Computed values

| Crystal | Space group | Case | Functional | Remark | Net p spin on the atom (in its PAW sphere) [electrons] |
|---|---|---|---|---|---|
| B4 zinc oxide | - | complex of substitutional nitrogen on the oxygen site and substitutional sulfur on the oxygen site, charge +2, spin 1/2, about C1 symmetry, nucleus: N with 1 S at 1.67 Å and 3 Zn at 2.05 to 2.09 Å, part of the defect and with the most spin | HSE06 hybrid DFT | - | 0.296 |
| monoclinic hafnium oxide | - | complex of substitutional barium on the hafnium site and substitutional sulfur on the oxygen site, charge -1, spin 1/2, on the O site with 3 Hf at a mean 2.08 Å, about C1 symmetry, nucleus: O with 4 Hf at 2.14 to 2.29 Å, 2.89 Å from the atom with the most spin | HSE06 hybrid DFT | this charge is never the stable one | 0.009 |
| HZO (HfZrO4) | Pc | complex of substitutional lanthanum on the hafnium site and substitutional lanthanum on the zirconium site, polar orthorhombic phase, Hf and Zr in alternate (001) planes, charge -1, spin 1/2, about C1 symmetry, nucleus: O with 1 Hf at 1.99 Å, 1 Zr at 2.15 Å, 1 O at 2.26 Å and 1 La at 2.57 Å, 2.26 Å from the atom with the most spin | HSE06 hybrid DFT | this charge is never the stable one; the defect's images may have set the spin's place | 0.346 |
| monoclinic ZrO2 | P21/c | Mn on Zr's site, charge -2, spin 5/2, about C1 symmetry, nucleus: O with 3 Zr at 2.10 to 2.19 Å and 1 Mn at 2.45 Å, 2.45 Å from the atom with the most spin | HSE06 hybrid DFT | - | 0.015 |